DFT results

W(110) (clean surface), MoCl5 adsorbed on a full inhibitor layer of pinacolborane (bound by HBpin → BC6H12O2* + ½ H2; 2.7 per nm²), 1.48 nm² supercell | optB88-vdW//r2SCAN+rVV10 (remark: not checked against measurements; it binds more strongly between the inhibitors; the adsorbed precursor is ionized, so this holds only at about one per cell) | energy of molecular adsorption, with negative values meaning bound: -2.07 eV
α-cristobalite SiO2(101) with 4.9 single silanols per nm², HfCl4 adsorbed on a full inhibitor layer of (dimethylamino)trimethylsilane (bound by SiMe3(NMe2) + H* → SiC3H9* + C2H7N; 2.5 per nm²), less one molecule per cell,, 1.63 nm² cell | ωB97M-V//r2SCAN+rVV10 (remark: not checked against measurements) | energy of molecular adsorption, with negative values meaning bound: -1.22 eV
bare TiN(100) surface, TiBr4 adsorbed on a full inhibitor layer of butanethiol (bound by BuSH → C4H9S* + ½ H2; 5.6 per nm²), 1.78 nm² supercell | r2SCAN+rVV10 (remark: not checked against measurements; the reference layer relaxed to a lower form) | energy of molecular adsorption, with negative values meaning bound: -0.41 eV
amorphous HfO2 with 6.7 OH per nm², tris(cyclopentadienyl)lanthanum adsorbed on a full inhibitor layer of (dimethylamino)trimethylsilane (bound by SiMe3(NMe2) + H* → SiC3H9* + C2H7N; 2.5 per nm²), 1.19 nm² cell | HSE06-D3(BJ)//r2SCAN+rVV10 (remark: not checked against measurements; one patch of a glass that a learned potential made) | energy of molecular adsorption, with negative values meaning bound: -1.24 eV
Cu(111) (clean surface), Si(NCO)4 adsorbed, 0.88 nm² supercell | r2SCAN+rVV10 | energy of molecular adsorption, with negative values meaning bound: -0.80 eV
Mo(110) (clean surface), H2 adsorbed on a full inhibitor layer of pivalic acid (bound by tBuCOOH → C5H9O* + O* + ½ H2; 2.6 per nm²), 1.54 nm² supercell | optB88-vdW//r2SCAN+rVV10 (remark: r2SCAN+rVV10 missed its lab check on layers' densities and losses) | energy of molecular adsorption, with negative values meaning bound: -0.09 eV
bare amorphous Al2O3, bis(ethylcyclopentadienyl)ruthenium adsorbed on a full inhibitor layer of aniline (bound by aniline → C6H6N* + H*; 2.7 per nm²), less one molecule per cell,, 1.11 nm² cell | r2SCAN+rVV10 (remark: not checked against measurements; crowded by its periodic images; one patch of a glass that a learned potential made) | energy of molecular adsorption, with negative values meaning bound: -1.30 eV
AlN(0001), with NH2 on three in four of the top Al atoms and NH3 on the rest, carrying the product of N-H* + Ru(acac)3 → N-Ru(acac)2* + Hacac, H2 adsorbed, 1.00 nm² supercell | r2SCAN+rVV10 (remark: not checked against measurements; the polar slab has an unscreened field; the precursor's own reaction is doubtful) | energy of molecular adsorption, with negative values meaning bound: -0.09 eV